{"formula": "freestanding (101)-oriented Hf0.5Zr0.5O2 thin film 8 cation layers thick, cut from the ferroelectric orthorhombic Pca2_1 phase", "case": "spontaneous polarization along c, Hf and Zr on alternating atomic planes, 2 F⁻ per 37 Å² added at the positive surface with an equal number of O exchanged for F at the negative one", "xc": "r²SCAN+rVV10", "remark": "not checked against measurements; includes the effect of the field from its faces' net charge; the bare film is only metastable; it may have no barrier to the lower form; only metastable", "per-pair energy of placing charges on the bare film's surfaces by reaction with HF and elimination of H2O (negative means energetically favourable) [eV]": -2.966}